DFT results

compound	space group	case	functional	remark	result	expt.
WNb3	P4/mmm, No. 123	under biaxial strain of +1.6% in the (100) plane, other dimensions fixed	revPBE	-	DOS near EF (about ±0.2 eV) 1.210 states/eV per atom; strain energy per atom 12.22 meV per atom; direction-averaged in-plane stress σip (positive for tension) 6.192 GPa	-
L12 Ni3Fe	Pm-3m	-	PBE	-	DOS near EF (about ±0.2 eV) 0.766 states/eV per atom; spin polarisation of the electronic states near the Fermi level -60.83 %; largest on-site spin moment 2.899 μ_B	ordered moment = 2.97 μB (Cu3Au type, for Fe, ordered, neutron diffraction)
4H-Ag	P63/mmc	-	PBE	-	DOS near EF (about ±0.2 eV) 0.272 states/eV per atom; Fermi-surface average of vF 13.60 10⁵ m/s	-
ordered Ni3Ge0.5Si0.5	P4/mmm, No. 123	under biaxial strain of +2% in the (001) plane	PBEsol	doubtful: the average over energy may be far from the value at the Fermi level itself, and can even change the other way	DOS near EF (about ±0.2 eV) 0.462 states/eV per atom	-
Ni3Fe4	C2/m, No. 12	-	PBE	-	DOS near EF (about ±0.2 eV) 1.036 states/eV per atom; spin polarisation of the electronic states near the Fermi level -45.24 %; largest on-site spin moment 2.570 μ_B	-
TiW2Ge3Si3	Cm, No. 8	-	PBE	-	DOS near EF (about ±0.2 eV) 0.307 states/eV per atom	-
ScC	Fm-3m	on the lattice of NbC	PW91	-	DOS near EF (about ±0.2 eV) 0.609 states/eV per atom; Fermi-surface average of vF 6.290 10⁵ m/s	-
TaZr3Si2Ge2	Pm, No. 6	-	LAK	-	DOS near EF (about ±0.2 eV) 0.407 states/eV per atom	-